ScInGa2O6 (R3), -1.5% biaxial strain in the (0001) plane
functional: PBE0
calculated smallest direct gap: 5.549 eV

Sn2PbSiO8 (#5)
functional: HSE06@PBE
calculated smallest direct gap: 2.404 eV

rock-salt NaF (#225)
functional: PBEsol+D3(BJ)
calculated smallest direct gap: 6.473 eV
lab value: band gap = 11.0 eV

GeSi7 (#8), started as P1
functional: r²SCAN0
calculated smallest direct gap: 2.354 eV

MgZnSnO4 (#74), at 6 GPa
functional: GLLB-SC
calculated smallest direct gap: 3.910 eV

RbLaS2 (#166), +2.4% biaxial strain in the (10-10) plane
functional: HSE06@PBE
calculated smallest direct gap: 3.804 eV

ZnSn3O4 (#25)
functional: HSEsol
calculated smallest direct gap: 2.340 eV

Al4PAs3 (#215)
functional: GW (G0W0@PBE)
calculated smallest direct gap: 1.891 eV

zincblende MgS, +1.5% uniaxial strain along [111], other dimensions held
functional: HSE06@PBE
calculated smallest direct gap: 4.348 eV

Ge2Si3 (#8), at 3 GPa
functional: RPBE
calculated smallest direct gap: 0.920 eV

Li2TaNbO6 (#146), +1.5% biaxial strain in the (0001) plane
functional: WC
calculated smallest direct gap: 3.376 eV

Pb2HfZrO6 (#123)
functional: revPBE
calculated smallest direct gap: 2.393 eV

wurtzite ZnS (P63mc)
functional: PBE0
calculated smallest direct gap: 3.986 eV
lab value: band gap = 3.91 eV (2H, 2 K, gap at Gamma)

W3SO12 (P4mm), at 4 GPa
functional: PBE0@PBE
calculated smallest direct gap: 3.078 eV

wurtzite MgTe (#186), -4.5% biaxial strain in the (0001) plane, other dimensions held
functional: GW (G0W0@PBE)
calculated smallest direct gap: 3.997 eV
lab value: unstrained MgTe (β, wurtzite, P63mc): band gap = 3.49 eV (direct)

β-Si3N4
functional: PBE+D2
calculated smallest direct gap: 4.523 eV
lab value: Si3N4 (c (cubic), Fd-3m): band gap = 4.8 eV